1. CsAl2NbO6 (P-1): r²SCAN formation energy -2.94 eV/atom
2. HgAu2S2 (P41212): r2SCAN+rVV10 magnetic moment 0.00 μB/atom
3. YFe3Pt2 (P6/mmm): PBE density 10.95 g/cm³, cohesive energy 5.42 eV/atom, states at Fermi level 1.06 per eV per atom
4. YCo2Ru2B4 (Pmmn): r²SCAN largest atomic moment 0.49 μB, magnetisation 0.11 T, size of the spin polarisation at Fermi level 69 %, lead of parallel spins over the best other order 6 meV per magnetic atom
5. YZn3N3 (P63/mmc): DD-r2SCANH with spin-orbit coupling calculated band gap 1.80 eV
6. Tl2Mn2CrS4 (Ibam): r2SCAN+rVV10 magnetic moment 0.00 μB/atom
7. PtRh2O4 (Pm): r²SCAN calculated band gap 0.00 eV
8. MgBeTeS (P3m1): HSE06 magnetic moment 0.00 μB/atom